Simulation summary

C₃H₆N₈O [#14], at a pressure of 4 GPa; rVV10; lowest optical phonon at the zone centre (negative if imaginary): 68.03 cm⁻¹